Task: estimate the r2SCAN result for C6K2N6Pt (P-31m).
Answer: spin-orbit-corrected cohesive energy E_coh 5.43 eV/atom

Q: What does r2SCAN+rVV10 give for C22H10N8PtS8 (P-1)?
A: The spin-orbit-corrected cohesive energy E_coh is 5.15 eV/atom.

Task: estimate the r2SCAN result for Ca2Na3O6Os (C2/m).
Answer: spin-orbit-corrected cohesive energy E_coh 4.84 eV/atom

Task: estimate the r2SCAN result for ClF3PtRb2 (Amm2).
Answer: spin-orbit-corrected cohesive energy E_coh 3.64 eV/atom

Task: estimate the r2SCAN result for K3NaHf2O6 (C2/m).
Answer: spin-orbit-corrected cohesive energy E_coh 5.50 eV/atom

Q: What does r2SCAN give for AlFeNbOs (F-43m)?
A: The spin-orbit-corrected cohesive energy E_coh is 5.96 eV/atom.

Q: What does r2SCAN+rVV10 give for C10H22Cl4N2Pt (P21/c)?
A: The spin-orbit-corrected cohesive energy E_coh is 4.13 eV/atom.

Task: estimate the r2SCAN result for NaP2PtRb (Cmcm).
Answer: spin-orbit-corrected cohesive energy E_coh 3.38 eV/atom